Simulation summary

Task: estimate the r²SCAN+rVV10 result for BaCaNi3 [P3m1].
Answer: nearest neighbours (Ni–Ni) 2.36 Å, nearest neighbours (Ca–Ni) 2.60 Å and nearest neighbours (Ba–Ni) 2.81 Å